DFT results

Σ7(123) grain boundary in Co (structure 2) with P at interstitial site 1 and B at interstitial sites 2 and 3; PET-OMATPES (a learned potential); segregation energy per defect: -1.64 eV; boundary energy: -1.87 J/m²; excess volume: 0.811 Å
migration of fluorine via Si⁰–Si³⁺–O in model H of the thick SiO₂/Si(001) interface (entry 22: d(Si–Si) = 2.42 Å, ∠Si–O–Si = 142°); r²SCAN (CP2K, on a learned potential's structure); energy change in the hop: -0.339 eV; migration barrier: 2.04 eV
Σ = 11 (113) grain boundary in rhodium modeled in a 2-fold cell with an interstitial nitrogen impurity at site 1; LDA (SIESTA, on a learned potential's structure, single-ζ); specific resistance: 0.2987 fΩ m²
silicon contacted by amorphous Co₀.₅₀Si₀.₅₀ (sample 1) with P in place of Si at site 1 of plane 5 (4 neighboring Si atoms); HSE06 (our DFT code, unrelaxed); segregation energy from the bulk: -0.608 eV; shift of the electron barrier: -1.10 eV
Si diffusion step along the Si(I)-O-Si(III) bridge at the Si(110)-SiO₂ boundary strained by +3.2% (structure C, across 29, 144° Si-O-Si angle); hybrid DFT (HSE06); formation energy relative to the atom in crystalline Si: 2.29 eV; energy change in the hop: 0.866 eV; migration barrier: 2.24 eV
a (10-13) grain boundary in Ru with its roomy atom taken out and its tight atom taken out, in a 2-fold cell; PET-MAD (a learned potential); segregation energy per defect: 0.183 eV; boundary energy: 2.38 J/m²; excess volume: 0.589 Å
silicon contacted by amorphous Zr₀.₅₀Si₀.₅₀ (sample 1) with B in place of Si at site 2 of plane 2 (4 neighboring Si atoms); PET-MAD (a learned potential, unrelaxed); segregation energy from the bulk: 0.116 eV
Ru (101̄3) GB co-doped with C (interstitial position 1) and S (large-volume substitutional position); PET-MAD (a learned potential); segregation energy per defect: -0.602 eV; boundary energy: -0.243 J/m²; excess volume: 1.09 Å